Task: estimate the LDA result for a sheet of MoTe₂ (molybdenum ditelluride).
Answer: average nearest-neighbour interatomic distance 2.694 angstrom, height difference Δz between the highest and lowest atoms 3.600 angstrom, cell parameter a 3.472 angstrom and ⟨dNN⟩ (Mo site, 6-fold coordination) 2.694 angstrom